DFT results

Crystal & Symmetry & System & Theory & Remark & Result \\
\hline
EtNH2 adsorbed on hydroxylated monoclinic ZrO2(-111), with 4.5 bridging OH per nm² & - & coverage 0.75 per nm², intact & r2SCAN+rVV10 & not checked against measurements & energy of adsorption, negative when adsorption is favorable -1.36 eV \\
polar o-ZrO₂ co-doped on the cation sublattice with Sc (6.25%) and Ta (6.25%) & - & stress-free, one quasi-random Zr28Sc2Ta2O64 cell, uniform polarization reversal with the polar and spacer layers swapping roles & HSE06 on r2SCAN+rVV10 geometries & another path to the same state is lower & calculated bandgap (at the transition state) 5.80 eV \\
amorphous In-Zn oxide (In:Zn = 1:3) & - & H atom (neighbours Zn at 1.80 Å (which has 3 O), Zn at 1.81 Å (4 O); nearest O at 2.33 and 2.49 Å) at an O vacancy holding two H (charge +1; as two H on metals; the missing O was bonded to 1 In and 3 Zn; nearest metals In at 1.9 Å, Zn at 2.1 Å, Zn at 2.2 Å, Zn at 2.4 Å and In at 3.3 Å) & HSE06 on r2SCAN geometries & a learned potential made the glass; the structure isn't a minimum in HSE06; this form is never the stable one in HSE06 & isotropic ¹H HFCC 777 MHz; principal ¹H hyperfine coupling constant of least magnitude 773 MHz; middle eigenvalue of the ¹H hyperfine matrix (ordered by magnitude) 777 MHz; ¹H A-tensor principal value (largest by absolute value) 780 MHz \\
interstitial O in amorphous In-Ga oxide (In:Ga = 1:2) & - & at a site where it rests at charge 0 as a peroxide ion, with O bonded to Ga at 1.95 Å, In at 2.20 Å, and O bonded to Ga at 2.02 Å, In at 2.17 Å & HISS & a learned potential made the glass; not checked against measurements, and a related check on crystals missed; a single hole may be bound too weakly; one site in one model & (−/0) acceptor level below the conduction band 1.10 eV; (2−/−) double acceptor level below the conduction band 1.94 eV; (−/0) acceptor level above the valence band 2.77 eV; (2−/−) double acceptor level above the valence band 1.94 eV \\
dimethylamine, (CH3)2NH, on the bare Ta (110) face & - & coverage 0.81 per nm², intact & r2SCAN+rVV10 & - & Bader net charge on the adsorbed molecule or its fragments -0.02 e; adsorbate-induced work-function shift, Δφ -0.95 eV \\
fluorinated silica glass (SiOF) at 7 at.% F (simulated as Si₃₆F₈O₆₈) & - & one NH3 molecule, at one cell's lowest site, centred 2.38 Å from the nearest atom of the undisturbed glass, closest contact N to Si 1.99 Å & r2SCAN+rVV10 & not checked against measurements; the glass is a bond-switching model & incorporation energy relative to the isolated gas species (negative if bound) -0.67 eV; zero-point energy (ZPE) contribution to the energy of solution 0.17 eV \\
the Si vacancy on Lu-terminated CrB-type LuSi(010) & - & ideal cut, lowest-energy termination & r2SCAN & this method missed its lab check on pure metals' adatoms; uses lower magnetic states in which it wasn't relaxed; this ideal face wouldn't be stable in equilibrium & Em (∥ [001]) 2.67 eV; ΔEf + ΔEm for diffusive transport along [001], stoichiometric crystal at 300 °C 4.27 eV; diffusion barrier Em perpendicular to [001] 2.96 eV; total activation energy of diffusion (E_form + E_mig), direction perpendicular to [001], stoichiometric crystal at 300 °C 4.56 eV \\
interstitial H in amorphous In-Ga-Zn oxide (In:Ga:Zn = 1:4:1) & - & charge -1, with H bonded to Zn at 1.64 Å, Ga at 1.83 Å, and 2.48 Å from the nearest O & r2SCAN & a learned potential made the glass; this method's wavenumbers just missed their lab check & highest H vibrational frequency in the harmonic approximation 1567 cm-1; Bader charge on H -0.48 e \\
W & Im-3m, No. 229 & surface step with line direction [1-10] on the (110) plane, unreconstructed, one layer high, from the vicinal (3 3 -2) surface with terraces 4.7 Å wide, for the W atom with 13 neighbours within 3.28 Å & PBEsol & - & displacement u⊥ from the bulk lattice site (normal to the vicinal plane, positive outwards) 0.09 Å; average relative bond-length change Δd/d_bulk -0.7 %; occupied d-band center relative to the Fermi level -2.85 eV \\
rutile TiO2 with 2 In for Ti and 2 Ta for Ti in 8 formula units & - & lowest arrangement found, stress-free, space group Ima2, the ideal rutile cell's axes a ≤ b, single domain at 0 K and fixed strain & r2SCAN+rVV10 with PBEsol's Born charges and ε∞ & this method missed its lab check; undoped rutile TiO2 comes out much too soft & smallest principal static dielectric constant εs,min 28.4; principal static dielectric constant ε2 (ε1 ≤ ε2 ≤ ε3) 90.8; largest principal static dielectric constant 186 \\
O-site N dopant in a-InGaZnO₄ (3 K/ps quench) & - & mean over 3 sites with 3 In + 1 Zn around the defect's anion, Fermi level at the conduction band minimum, against ½N2 and ½O2 & HSE06 & a learned potential made the glass; not checked against measurements, and a related check on crystals missed & formation energy of the defect in the -1 charge state 4.12 eV \\
polar Pca2₁ phase of HfO₂ with 25 cat.% Sn & - & stress-free, one quasi-random Hf24Sn8O64 cell & HSE06 on r2SCAN+rVV10 geometries & not checked against measurements & calculated bandgap (counting any defect levels) 4.96 eV \\